{"formula": "2H-WTe2", "sg": "P63/mmc", "case": "F on Te's site", "xc": "hybrid DFT (HSE06)", "(1+/0) defect level above the top of the valence band [eV]": 0.50, "donor ionization energy (1+/0) [eV]": 0.74, "acceptor ionization energy (0/1-) [eV]": 1.21, "(0/1-) defect level below the bottom of the conduction band [eV]": 0.03}
{"formula": "ullmannite-type IrSbSe", "sg": "P213", "case": "Se vacancy", "xc": "hybrid DFT (HSE06)", "(2+/1+) defect level above the top of the valence band [eV]": 0.44, "(2+/1+) defect level below the bottom of the conduction band [eV]": 1.46, "(1+/0) defect level above the top of the valence band [eV]": 0.53, "donor ionization energy (1+/0) [eV]": 1.38}
{"formula": "monoclinic Tl3BSe3", "sg": "#11", "case": "point defect Tl_Se, site 2e at 0.31 0.25 0.55", "xc": "hybrid DFT (HSE06)", "(3+/1+) defect level above the top of the valence band [eV]": 0.51, "(3+/1+) defect level below the bottom of the conduction band [eV]": 0.72}
{"formula": "monoclinic KC3O4N3", "sg": "#12", "case": "point defect Va_N, site 8j at 0.11 0.26 0.79", "xc": "DD-RSH-CAM", "(1+/0) defect level above the top of the valence band [eV]": 0.24, "donor ionization energy (1+/0) [eV]": 2.39, "acceptor ionization energy (0/1-) [eV]": 2.12, "(0/1-) defect level below the bottom of the conduction band [eV]": 0.51}
{"formula": "hexagonal Cs2Ni3S4", "sg": "#194", "case": "point defect Pm_Ni", "xc": "hybrid DFT (HSE06)", "remark": "4f levels left out", "(1+/0) defect level above the top of the valence band [eV]": 1.16, "donor ionization energy (1+/0) [eV]": 1.22, "acceptor ionization energy (0/1-) [eV]": 2.04, "(0/1-) defect level below the bottom of the conduction band [eV]": 0.34}
{"formula": "3R-WSe2", "sg": "R3m", "case": "interstitial H", "xc": "hybrid DFT (HSE06)", "(1+/0) defect level above the top of the valence band [eV]": 1.27, "donor ionization energy (1+/0) [eV]": 0.27}
{"formula": "tetragonal BaTiO3", "sg": "P4mm", "case": "interstitial Na", "xc": "r²SCAN with HSE06 band edges", "remark": "By its imaginary polar vibration the perfect crystal would distort at 0 K, and these numbers are for the undistorted form", "(1+/0) defect level above the top of the valence band [eV]": 3.31}
{"formula": "triclinic tin(IV) iodate", "sg": "#2", "case": "point defect Nb_Sn", "xc": "r²SCAN+rVV10 with HSE06 band edges", "(1+/1-) defect level above the top of the valence band [eV]": 2.88, "(1+/1-) defect level below the bottom of the conduction band [eV]": 1.33, "(1-/3-) defect level above the top of the valence band [eV]": 3.10, "(1-/3-) defect level below the bottom of the conduction band [eV]": 1.11}
{"formula": "Sr2SmSbO6", "sg": "#14", "case": "substitutional Mg on the Sm site", "xc": "r²SCAN with HSE06 band edges", "remark": "4f levels left out", "acceptor ionization energy (0/1-) [eV]": 1.12, "(0/1-) defect level below the bottom of the conduction band [eV]": 4.51}
{"formula": "tetragonal Cu4SiP8", "sg": "#88", "case": "point defect S_P, site 16f at 0.09 0.14 0.37", "xc": "hybrid DFT (HSE06)", "(1+/0) defect level above the top of the valence band [eV]": 1.30, "donor ionization energy (1+/0) [eV]": 0.62, "acceptor ionization energy (0/1-) [eV]": 1.37, "(0/1-) defect level below the bottom of the conduction band [eV]": 0.55}
{"formula": "amorphous Al40O60", "case": "point defect Cr_Al, mean over sites", "xc": "hybrid DFT (HSE06)", "remark": "this method failed its lab check; a learned potential made the glass", "(2+/1+) defect level above the top of the valence band [eV]": 0.32, "(2+/1+) defect level below the bottom of the conduction band [eV]": 5.15, "(1+/0) defect level above the top of the valence band [eV]": 1.35, "donor ionization energy (1+/0) [eV]": 4.11, "acceptor ionization energy (0/1-) [eV]": 4.09, "(0/1-) defect level below the bottom of the conduction band [eV]": 1.37}
{"formula": "tetragonal MgGa2SnAs4", "sg": "#121", "case": "point defect Va_Ga", "xc": "hybrid DFT (HSE06)", "remark": "further charges may be stable", "(1+/1-) defect level above the top of the valence band [eV]": 0.93, "(1+/1-) defect level below the bottom of the conduction band [eV]": 0.24, "(1-/3-) defect level above the top of the valence band [eV]": 0.96, "(1-/3-) defect level below the bottom of the conduction band [eV]": 0.20}
{"formula": "orthorhombic TiSn3O8", "sg": "#71", "case": "point defect Nb_Ti", "xc": "r²SCAN with HSE06 band edges", "remark": "further charges may be stable", "(1+/0) defect level above the top of the valence band [eV]": 3.05, "donor ionization energy (1+/0) [eV]": 0.72}
{"formula": "Zn2TaN3", "sg": "Cmc21", "case": "Fe on Zn's site", "xc": "r²SCAN with HSE06 band edges", "(2+/1+) defect level above the top of the valence band [eV]": 0.11}
{"formula": "trigonal SrZn2As2", "sg": "#164", "case": "point defect Zn_i", "xc": "hybrid DFT (HSE06)", "(2+/1+) defect level above the top of the valence band [eV]": 0.45, "(2+/1+) defect level below the bottom of the conduction band [eV]": 0.70, "(1+/0) defect level above the top of the valence band [eV]": 0.81, "donor ionization energy (1+/0) [eV]": 0.33}
{"formula": "orthorhombic Sb2Se3", "sg": "Pnma", "case": "interstitial Sb", "xc": "DD-RSH-CAM", "remark": "further charges may be stable; The perfect crystal gains by a distortion that a defect or a carrier set off in another calculation, so it is probably unstable at 0 K, and these numbers are for the undistorted form", "(3+/1+) defect level above the top of the valence band [eV]": 0.12, "(3+/1+) defect level below the bottom of the conduction band [eV]": 0.86, "(1+/1-) defect level above the top of the valence band [eV]": 0.87, "(1+/1-) defect level below the bottom of the conduction band [eV]": 0.11}
{"formula": "tetragonal Cu2InAlS4", "sg": "#121", "case": "point defect Cr_Cu", "xc": "DD-RSH-CAM", "(1+/0) defect level above the top of the valence band [eV]": 1.78, "donor ionization energy (1+/0) [eV]": 0.63}
{"formula": "K2TiO3", "sg": "Cmcm", "case": "interstitial H", "xc": "DD-RSH-CAM", "(1+/1-) defect level above the top of the valence band [eV]": 5.29, "(1+/1-) defect level below the bottom of the conduction band [eV]": 2.16}
{"formula": "cubic Mg3BiN", "sg": "#221", "case": "point defect Va_N", "xc": "DD-RSH-CAM", "remark": "further charges may be stable", "(2+/1+) defect level above the top of the valence band [eV]": 0.04, "(2+/1+) defect level below the bottom of the conduction band [eV]": 1.08, "(1+/0) defect level above the top of the valence band [eV]": 1.12, "donor ionization energy (1+/0) [eV]": 0.00}
{"formula": "tetragonal cadmium germanium nitride", "sg": "#122", "case": "point defect N_i", "xc": "r²SCAN with HSE06 band edges", "remark": "further charges may be stable", "(3+/2+) defect level above the top of the valence band [eV]": 0.25}
{"formula": "MgAgAs-type ScAuSn", "case": "point defect Va_Sn", "xc": "hybrid DFT (HSE06)", "(1+/0) defect level above the top of the valence band [eV]": 0.01, "donor ionization energy (1+/0) [eV]": 0.29}
{"formula": "zircon-type ZrSiO4", "case": "La_Zr–La_Zr center", "xc": "hybrid DFT (HSE06)", "(0/2-) defect level above the top of the valence band [eV]": 0.83, "(0/2-) defect level below the bottom of the conduction band [eV]": 5.64}
{"formula": "monoclinic zirconia", "sg": "#14", "case": "point defect Ru_i", "xc": "r²SCAN with HSE06 band edges", "remark": "further charges may be stable", "(1+/0) defect level above the top of the valence band [eV]": 3.62, "donor ionization energy (1+/0) [eV]": 1.59}
{"formula": "orthorhombic Nb2Pd3Se8", "sg": "#55", "case": "point defect Va_Pd, site 2a at 0 0 0", "xc": "hybrid DFT (HSE06)", "remark": "further charges may be stable", "(2+/0) defect level above the top of the valence band [eV]": 0.47, "(2+/0) defect level below the bottom of the conduction band [eV]": 0.54, "acceptor ionization energy (0/1-) [eV]": 0.70, "(0/1-) defect level below the bottom of the conduction band [eV]": 0.31}
{"formula": "tetragonal BeZnSn2As4", "sg": "#82", "case": "point defect Va_Be", "xc": "hybrid DFT (HSE06)", "remark": "further charges may be stable", "(1+/0) defect level above the top of the valence band [eV]": 0.16, "donor ionization energy (1+/0) [eV]": 0.99, "(0/2-) defect level above the top of the valence band [eV]": 0.35, "(0/2-) defect level below the bottom of the conduction band [eV]": 0.80}
{"formula": "tetragonal Cu2InBSe4", "sg": "#82", "case": "point defect Va_B", "xc": "hybrid DFT (HSE06)", "(1-/2-) defect level above the top of the valence band [eV]": 0.82, "(1-/2-) defect level below the bottom of the conduction band [eV]": 0.89, "(2-/3-) defect level above the top of the valence band [eV]": 1.19, "(2-/3-) defect level below the bottom of the conduction band [eV]": 0.52}
{"formula": "4H-silicon carbide", "sg": "#186", "case": "point defect Na_C, site 2b at 1/3 2/3 0.44", "xc": "r²SCAN with HSE06 band edges", "(3+/2+) defect level above the top of the valence band [eV]": 1.14, "(3+/2+) defect level below the bottom of the conduction band [eV]": 2.00}
{"formula": "orthorhombic In4As3P", "sg": "#25", "case": "point defect Va_In, site 1a at 0 0 0", "xc": "hybrid DFT (HSE06)", "(3+/1+) defect level above the top of the valence band [eV]": 0.17, "(3+/1+) defect level below the bottom of the conduction band [eV]": 0.46, "(1+/0) defect level above the top of the valence band [eV]": 0.64, "donor ionization energy (1+/0) [eV]": 0.00}
{"formula": "B6As", "sg": "R-3m", "case": "B vacancy, site 18h at 0.1 0.9 0.38", "xc": "hybrid DFT (HSE06)", "remark": "further charges may be stable", "(1-/2-) defect level above the top of the valence band [eV]": 2.89, "(1-/2-) defect level below the bottom of the conduction band [eV]": 0.51}
{"formula": "molybdenite (molybdenum disulfide)", "sg": "#194", "case": "Nb_Mo–H_i center", "xc": "hybrid DFT (HSE06)", "remark": "at or just beyond a band edge in HSE06", "acceptor ionization energy (0/1-) [eV]": 1.39, "(0/1-) defect level below the bottom of the conduction band [eV]": -0.06}
{"formula": "monoclinic holmium tantalate", "sg": "#15", "case": "point defect Mg_Ho", "xc": "r²SCAN with HSE06 band edges", "remark": "4f levels left out", "(3+/2+) defect level above the top of the valence band [eV]": 0.23, "acceptor ionization energy (0/1-) [eV]": 0.87, "(0/1-) defect level below the bottom of the conduction band [eV]": 4.84}
{"formula": "monoclinic strontium metavanadate", "sg": "#12", "case": "point defect Va_O, site 4i at 0.02 0 0.68", "xc": "hybrid DFT (HSE06)", "remark": "further charges may be stable; The perfect crystal gains by a distortion that a defect or a carrier set off in another calculation, so it is probably unstable at 0 K, and these numbers are for the undistorted form", "(1+/0) defect level above the top of the valence band [eV]": 2.46, "donor ionization energy (1+/0) [eV]": 1.54}